Calculated properties

AgCaF$_{5}$ [P2$_{1}$, No. 4], NSP calculation; r2SCAN; mean atomic volume 14.8 Å^3/atom
Na$_{2}$TiO$_{3}$ [C2/c, No. 15]; r2SCAN; theoretical density 2.96 g/cm3; signed distance to the hull of all other phases (positive above) -19 meV per atom; E$_{coh}$ 5.22 eV atom⁻¹; vs experiment: Na2TiO3 (phase not stated): density 3.19 g/cm³